Simulation summary

crystal & case & functional & remark & ΔE_seg from a substitutional site in bulk NiSi (negative = attractive) [eV] \\
\hline
C substituting for Si at the (110) twin boundary in MnP-type NiSi & substituting on the most compressed Si site, one solute atom per 0.68 nm² & r²SCAN & not checked against measurements; the solute relaxes over 1 Å off that site & -0.52 \\